Calculated properties

Calculations on Ta4Cr3 in P6/mmm with PBEsol yield an electronic DOS in a window of about ±0.4 eV centered on the Fermi energy of 0.848 states/eV per atom.